First-principles data

Rb2NpIr3O12 [R-3m] / DFT (r2SCAN) / Ir-site V_zz 29.4 ×10²¹ V/m² / (V_xx − V_yy)/V_zz at the Ir site 0.63
diamond-cubic Ge [Fd-3m], interstitial W / DD-RSH-CAM / zero-phonon line for hole capture in charge state 0 0.46 eV / Franck–Condon shift for hole capture at charge 0 0.51 eV
As4In2MgSn [I-42m], Sn-site vacancy / hybrid DFT (HSE06) / (2+/0) transition level above the valence band 0.55 eV / (2+/0) transition level below the conduction band 0.37 eV
GdNb2O6 [P-1] / DFT (r2SCAN) / first-neighbor distance r(Nb–O) 1.85 Å / first-neighbor distance r(Gd–O) 2.30 Å
NiSe3V [Ama2] / DFT (r2SCAN) / mean spins by Hirshfeld partitioning (V) 0.95 μB
Au3Mn2Pd2 [C2/m] / r2SCAN + SOC / magnetocrystalline anisotropy coefficient 0.060 MJ/m³ / magnetic anisotropy energy (MAE) 0.021 meV per magnetic atom
hexagonal CuS(0001)/rhombohedral AlF3(10-11) stack / r2SCAN+rVV10 / shortest distance across the interface 2.62 Å / interface dipole (ID) -0.08 eV
Mg2STe [I-42d], electrons / HSE06 + SOC / thermopower at 600 K for a doping level of 1e+18 cm⁻³ -414 μV K⁻¹ / thermopower at 600 K for a doping level of 1e+19 cm⁻³ -232 μV K⁻¹ / thermopower at 600 K for a doping level of 1e+20 cm⁻³ -133 μV K⁻¹
GaLa2N3 [C2/c], substitutional Mg impurity at the Ga site, chemical potential limit: equilibrium with host decomposition phases / r2SCAN with HSE06 band edges (remark: further charges may be stable) / ΔH_f (E_F = E_VBM + E_g/2) 0.63 eV
ZnWN2 [P63/mmc], W on Zn's site / r2SCAN with HSE06 band edges (remark: further charges may be stable) / (2+/+) double donor level above the valence band 0.04 eV
GeSc2Se4 [Fd-3m], Sc-site vacancy / hybrid DFT (HSE06) (remark: further charges may be stable) / (0/-) acceptor level above the valence band 0.01 eV / (0/-) acceptor level below the conduction band 1.23 eV / (-/3-) transition level above the valence band 0.40 eV / (-/3-) transition level below the conduction band 0.84 eV
α-Ta(110)/TaN(11-20) [P-62m] stack / r2SCAN+rVV10 / ΔΦ (film relative to the substrate) -0.14 eV
Ca5Si2O8(CO3) [P21/c], Cl on O's site, site 4e at 0.03 0.15 0.62, in the growth that favours it most / r2SCAN with HSE06 band edges (remark: further charges may be stable) / formation energy E_f of the defect with charge +1 for a Fermi level at the top of the valence band -0.80 eV
PtBiSb [P213] / DFT (r2SCAN) / Pt-site V_zz -4.50 ×10²¹ V/m² / (V_xx − V_yy)/V_zz at the Pt site 0.00
AuGdZn2 [Cmcm], 197Au Mössbauer spectrum / DFT (r2SCAN) / QS(Au) 1.51 mm/s / Au-site V_zz 12.7 ×10²¹ V/m² / (V_xx − V_yy)/V_zz at the Au site 0.89
Ta5GeB2 [I4/mcm], neutral Ge vacancy, Ge-rich / DFT (r2SCAN) (remark: ends as B on Ge's site beside a vacancy of B) / formation enthalpy 4.49 eV